Simulation summary

r²SCAN gives NbPt9Al2 intermetallic in P4/mmm an electrons per atom (filled shells, Nb 4d) of 4.0, a band centre from the Fermi level (filled shells, Nb 4d) of -4.10 eV, an electrons per atom (filled shells, Pt 5d) of 8.9, a band centre from the Fermi level (filled shells, Pt 5d) of -3.83 eV, an electrons per atom (filled shells, Al 3p) of 2.1 and a band centre from the Fermi level (filled shells, Al 3p) of -5.12 eV.

r²SCAN predicts that La6Ru2Au intermetallic in C2/m has an electrons per atom (filled shells, La 5d) of 2.3, a band centre from the Fermi level (filled shells, La 5d) of -1.62 eV, an electrons per atom (filled shells, La 4f) of 0.2, a band centre from the Fermi level (filled shells, La 4f) of -1.58 eV, an electrons per atom (filled shells, Ru 4d) of 7.3 and a band centre from the Fermi level (filled shells, Ru 4d) of -2.17 eV.